Formula, Case, Method, Average DOS within approximately ±0.4 eV of the Fermi level [states/eV per atom]
antiperovskite Ca3GeN, "neutral nitrogen vacancy (V_{N}), 35-atom cell", DFT (LDA), 0.633